Computed values

HSE06 at r2SCAN's lattice predicts that Si on Al's site next to Y on Al's site in wurtzite AlN (P63mc) (charge -1, C1 symmetry) has a mean distance from Si to 3 N neighbours (for the defect's Si) of 1.822 Å.